## slab model of the orthorhombic Pbcn HfO$_{2}$ (110) surface (free-standing, 2 cation layers), indexed on a 4.9 × 5.7 × 5.2 Å cell, bare
r2SCAN+rVV10 results
remark: this method missed its lab check
percentage change from bulk in the separation of cation layers 1 and 2 (labelled from the surface inwards, mean of upper and lower faces): -1.1 %

## m-ZrO$_{2}$ (010) slab in vacuum (P21/c, 5 cation layers), bare
r2SCAN+rVV10 results
remark: this method missed its lab check; it may have no barrier to the lower form; only metastable
interlayer relaxation between cation layers 1 and 2 relative to the bulk (numbered from the surface with the higher vacuum level): -7.9 %
interlayer relaxation between cation layers 2 and 3 relative to the bulk (numbered from the surface with the higher vacuum level): 1.7 %
interlayer relaxation between cation layers 3 and 4 relative to the bulk (numbered from the surface with the higher vacuum level): 0.1 %
interlayer relaxation between cation layers 4 and 5 relative to the bulk (numbered from the surface with the higher vacuum level): 0.4 %

## a free-standing (110) film of 8 cation layers cut from polar orthorhombic (Pca21) Hf0.5Zr0.5O2, polar axis c, Hf and Zr in alternate planes, with 3 NH3 taken up on each face per 37 Å² cell
r2SCAN+rVV10 results
remark: not checked against measurements
percentage change from bulk in the separation of cation layers 1 and 2 (labelled from the surface inwards, mean of upper and lower faces): -5.7 %
percentage change from bulk in the separation of cation layers 2 and 3 (labelled from the surface inwards, mean of upper and lower faces): 2.0 %
percentage change from bulk in the separation of cation layers 3 and 4 (labelled from the surface inwards, mean of upper and lower faces): -1.3 %
percentage change from bulk in the separation of cation layers 4 and 5 (labelled from the surface inwards, mean of upper and lower faces): 0.8 %

## β-Ga$_{2}$O$_{3}$ film (C2/m phase, (100) orientation, free-standing, 6 cation layers), indexed on a 12.2 × 3.0 × 5.8 Å cell, 2×1 cell, with 2 HCl taken up on each face per 35 Å² cell
r2SCAN+rVV10 results
remark: not checked against measurements
percentage change from bulk in the separation of cation layers 1 and 2 (labelled from the surface inwards, mean of upper and lower faces): 0.3 %
percentage change from bulk in the separation of cation layers 2 and 3 (labelled from the surface inwards, mean of upper and lower faces): 0.4 %
percentage change from bulk in the separation of cation layers 3 and 4 (labelled from the surface inwards, mean of upper and lower faces): -0.2 %

## I41/amd TiO$_{2}$ (anatase) as a freestanding (101) slab 4 cation layers thick, 2×1 cell, with 2 × (O replaced by NH) on each face per 39 Å² cell
r2SCAN+rVV10 results
remark: not checked against measurements
percentage change from bulk in the separation of cation layers 1 and 2 (labelled from the surface inwards, mean of upper and lower faces): -1.2 %
percentage change from bulk in the separation of cation layers 2 and 3 (labelled from the surface inwards, mean of upper and lower faces): -0.5 %